CuV6O15 [P-1, #2] by r²SCAN -> nearest neighbours (V–O) 1.57 Å, nearest neighbours (Cu–O) 1.85 Å
SrO2 [C2/c, #15] by r²SCAN -> nearest neighbours (O–O) 1.49 Å, nearest neighbours (Sr–O) 2.55 Å